First-principles data

gaseous Fe(CO)4(PF3), name: tetracarbonyl(trifluorophosphine)iron by ωB97X-D3(BJ) -> shortest Fe–C bond length (central atom to ligand) 1.806 angstrom, maximum centre-to-ligand Fe–C distance 1.811 angstrom, r(Fe-P) 2.077 angstrom, smallest ∠(C–Fe–C) 89 deg, largest C–Fe–C bond angle 179 deg, C-Fe-P bond angle (min.) 90 deg